DFT results

The recoil ejection of H from the surface of initially bare W(110), then modified (added H: 14.2 per nm²) (kick along the outward normal to the H atom, which has 3 H-W bonds to the surface and is outermost, 0.85 nm² cell at 0 K, one trajectory after a recoil of 3.294 eV) was studied in r²SCAN molecular dynamics, where its force pulling the H atom back toward the surface at 2.21 fs equals 1.85 eV/Å, its force pulling the H atom back toward the surface at 4.81 fs equals 2.06 eV/Å, its force pulling the H atom back toward the surface at 8.37 fs equals 1.63 eV/Å, its force pulling the H atom back toward the surface at 13.57 fs equals 0.49 eV/Å and its force pulling the H atom back toward the surface at 20.56 fs equals 0.21 eV/Å.

Within r2SCAN, W_Si at the Si core of the vacancy-type Frank partial dislocation in hexagonal silicon carbide (P6_3mc) (4H, 1/4[0001] Burgers vector, ⟨11-20⟩ line, (0001) fault, lowest core configuration found, one defect per 12.3 Å of dislocation line) is found to have a dNN(W), bulk, q = +1 of 1.98 Å, a Löwdin atomic charge on W in the bulk (q = +1) of 1.18 e and a m_Hirshfeld(W) in the bulk, q = +1 of 0.67 Bohr magnetons.

An O atom (bonded to 3 In and 1 Zn; to 2 In and 1 Zn without the defect; 3.97 Å from the defect) at interstitial H (charge -1; as a hydroxyl; nearest metals In at 2.4 Å, Zn at 2.5 Å, Zn at 2.5 Å, In at 2.6 Å and Zn at 3.4 Å) in a-InZnO (In:Zn = 1:2) was studied in HSE06 on r²SCAN geometries (remark: such values missed their lab check; a learned potential made the glass; it may ionize in a larger cell; metals trap two of the electrons, and in HSE06 such forms are almost never as stable as charge +1; the sign means little, as η is near 1), where its ¹⁷O C_Q equals -1.76 MHz.

Within LAK with a full core hole on r²SCAN geometries, an O atom (neighbours Ga at 1.84 Å (which has 4 O), Zn at 1.93 Å (4 O), Zn at 1.96 Å (4 O)) in a-InGaZnO (In:Ga:Zn = 1:2:1) (defect-free, melt-quenched sample 8, broadened by 1 eV, energy scale aligned to the experimental peak of ZnO) (remark: not checked against measurements; a learned potential made the glass) is found to have a X-ray absorption cross-section σ at O K-edge peak 1 of 3 of 1.12 Mb, a cross section at the 2nd of 3 maxima in the O K-edge NEXAFS of 0.88 Mb and a photoabsorption cross-section σ at the 3rd of 3 O K-edge peaks of 0.44 Mb.